DFT results

* KRbF4 (Cmmm): PET-MAD-S 1.6 (machine-learned potential) (remark: doubtful: the cell and its end members may not have kept one structure) mixing enthalpy with respect to I4/mmm RbF2 and I4/mmm KF2 9.569 meV atom⁻¹
* K3RbF8 (Immm, #71): r²SCAN (remark: doubtful: the cell and its end members may not have kept one structure) mixing enthalpy with respect to I4/mmm RbF2 and I4/mmm KF2 4.029 meV atom⁻¹